Simulation summary

With PBE0+SOC, we obtain for Al5Ga2P4Sb3 (space group R3m, rhombohedral) (biaxial ε∥ = +4.5%, (11-20) plane) a cell volume per atom of 25.6 Å³/atom.